Compound, Symmetry, Functional, Remark, Result
Te₂V₂O₉, Fdd2, r²SCAN, doubtful, orientationally averaged effective hole mass (harmonic average) 2.712 m0
potassium niobium sulfide KNbS₃, R3m, MACE-MPA-0 (machine-learned potential), -, atomic volume 24.3 Å^3/atom
2H-SiGe, -, r²SCAN, doubtful: it includes the strain energy of another functional's geometry, E_f 0.03 eV atom⁻¹
Cd₅ZnS₅Se, P31m, GGA-PBEsol, -, softest optical mode frequency at q = 0 (negative if unstable) 42.39 1/cm
calcium cadmium chromium oxide CaCdCr₄O₈, Pmmn, PBE+U, -, largest atomic spin magnetic moment 2.920 μB
lithium tantalum niobium oxide Li₂TaNbO₆, R3, mBJ, doubtful, CBM effective mass 1.72 m0
LiNbO₂S, Cc, SevenNet-l3i5 (machine-learned potential), -, E_f -1.86 eV atom⁻¹
lanthanum scandium tantalum oxide LaScTa₂O₈, Cm, GGA-PBE, doubtful: it includes the strain energy of another functional's geometry, E_f -3.18 eV atom⁻¹